DFT results

compound & space group & theory & Debye temperature ΘD from the average sound velocity [K] \\
\hline
monoclinic ordered Ga0.75Al0.25Sb0.5As0.5 & Cm & SevenNet-0 (machine-learned potential) & 219.8 \\
trigonal K3ClI2 & P-3m1 & DFT (PBEsol) & 153.2 \\
In3NPAs & Imm2 & DFT (PBEsol) & 272.6 \\
tetragonal ordered Hf0.5Zr0.5N & P4/mmm & vdW-DF & 533.2 \\